Simulation summary

[r²SCAN] Pb2Sn2HgS5 (Cm), +0.75% biaxial strain in the (010) plane (remark: without LO-TO splitting): highest optical phonon frequency at Γ = 326 cm⁻¹
[PBEsol] trigonal WNbAl₁₀ (P312) (remark: without LO-TO splitting): highest optical phonon frequency at Γ = 394 cm⁻¹
[r²SCAN] CaPbHf2O6 (Imm2), +1% biaxial strain in the (100) plane (remark: without LO-TO splitting): highest optical phonon frequency at Γ = 792 cm⁻¹
[PET-OMat-S (machine-learned potential)] orthorhombic ordered Cd₀.₇₅Hg₀.₂₅S (Cmmm) (remark: without LO-TO splitting): highest optical phonon frequency at Γ = 251 cm⁻¹
[r²SCAN] rhombohedral TlAsSe₂ (R3m) (remark: without LO-TO splitting): highest optical phonon frequency at Γ = 206 cm⁻¹
[PET-OMat-S (machine-learned potential)] orthorhombic Al₂SSe₂ (Imm2) (remark: without LO-TO splitting): highest optical phonon frequency at Γ = 471 cm⁻¹
[r²SCAN] Rb2TlInO4 (P2/m), +2% biaxial strain in the (010) plane, other dimensions held (remark: without LO-TO splitting): highest optical phonon frequency at Γ = 448 cm⁻¹
[r²SCAN+D3(BJ)] monoclinic SiSSe (C2/m), P = 3 GPa (remark: without LO-TO splitting): highest optical phonon frequency at Γ = 589 cm⁻¹
[r²SCAN] hexagonal Ag₅In (P6̄2m) (remark: without LO-TO splitting): highest optical phonon frequency at Γ = 159 cm⁻¹
[r²SCAN] TiNiGe (Pnma), +1.5% biaxial strain in the (001) plane (remark: without LO-TO splitting): highest optical phonon frequency at Γ = 300 cm⁻¹
[HSE06] Ba4SeS2Te (Pmmm) (remark: without LO-TO splitting): highest optical phonon frequency at Γ = 196 cm⁻¹
[PET-MAD-S 1.6 (machine-learned potential)] orthorhombic Rb₂NbSeI₂Br₃ (Fmm2) (remark: without LO-TO splitting): highest optical phonon frequency at Γ = 341 cm⁻¹
[SevenNet-0 (machine-learned potential)] trigonal Hf₃NbGa₂N₂ (P3m1) (remark: without LO-TO splitting): highest optical phonon frequency at Γ = 483 cm⁻¹
[rVV10] SnBr2 (C2/m), -1.5% uniaxial strain along [100] (remark: without LO-TO splitting): highest optical phonon frequency at Γ = 153 cm⁻¹
[r²SCAN] Ba2Cd2P2O (I4/mmm), on the lattice of Ba2Sr2P2O (remark: without LO-TO splitting): highest optical phonon frequency at Γ = 332 cm⁻¹
[r²SCAN] Ga5AlAs2Sb4 (P3m1), on the lattice of Ga5AlP2Sb4 (remark: without LO-TO splitting): highest optical phonon frequency at Γ = 347 cm⁻¹
[MACE-MPA-0 (machine-learned potential)] orthorhombic Mn₆GaSn₂Si₃ (Cmmm), P = 8 GPa (remark: doubtful: it relaxed to a cell whose proportions differ from the given one's by over 8%; without LO-TO splitting): highest optical phonon frequency at Γ = 315 cm⁻¹
[PET-OMAD-S (machine-learned potential)] tetragonal CdZn₂SeTe₂ (I4̄m2) (remark: without LO-TO splitting): highest optical phonon frequency at Γ = 194 cm⁻¹
[PET-MAD-S 1.6 (machine-learned potential)] orthorhombic AgSn₂Te₃ (Immm), +2% axial strain in the [010] direction (remark: without LO-TO splitting): highest optical phonon frequency at Γ = 113 cm⁻¹
[HSE06] rhombohedral ZnSiN₂ (R3̄m) (remark: without LO-TO splitting): highest optical phonon frequency at Γ = 770 cm⁻¹
[PBEsol] monoclinic ordered Cd₀.₇₅Zn₀.₂₅O (Pm), under +5.4% shear between [001] and [010] (remark: without LO-TO splitting): highest optical phonon frequency at Γ = 496 cm⁻¹
[r²SCAN] tetragonal Li₂Na₂SeTe (P4mm) (remark: without LO-TO splitting): highest optical phonon frequency at Γ = 373 cm⁻¹
[PBEsol] rhombohedral Ba₂LaNbO₆ (R3̄) (remark: without LO-TO splitting): highest optical phonon frequency at Γ = 754 cm⁻¹
[rVV10] monoclinic HfTiSe₂Te₂ (Pm), (100) biaxial strain, ε∥ = +1.5%, ε⊥ = 0 (remark: without LO-TO splitting): highest optical phonon frequency at Γ = 242 cm⁻¹
[MACE-MPA-0 (machine-learned potential)] tetragonal WInAl₂ (I4/mmm) (remark: without LO-TO splitting): highest optical phonon frequency at Γ = 244 cm⁻¹
[r²SCAN] Mg2NF (I41/amd) (remark: without LO-TO splitting): highest optical phonon frequency at Γ = 587 cm⁻¹
[PET-OMat-S (machine-learned potential)] Nb2N (R-3m), at 8 GPa (remark: without LO-TO splitting): highest optical phonon frequency at Γ = 579 cm⁻¹
[PET-OMat-S (machine-learned potential)] monoclinic Cu₂TiSTe₂ (C2/m) (remark: without LO-TO splitting): highest optical phonon frequency at Γ = 309 cm⁻¹
[r²SCAN] orthorhombic NbMoSi₄C₆ (Pmm2) (remark: without LO-TO splitting): highest optical phonon frequency at Γ = 868 cm⁻¹
[r²SCAN] monoclinic Rb₂HSeI (P2₁/m) (remark: without LO-TO splitting): highest optical phonon frequency at Γ = 2368 cm⁻¹
[PBEsol] tetragonal SrCuTeF (P4/nmm), +2.4% axial strain along [100] at fixed cross-section (remark: without LO-TO splitting): highest optical phonon frequency at Γ = 263 cm⁻¹
[rVV10] rhombohedral Mo₂SSeTe₂ (R3m), under biaxial strain of -1.2% in the (0001) plane (remark: without LO-TO splitting): highest optical phonon frequency at Γ = 390 cm⁻¹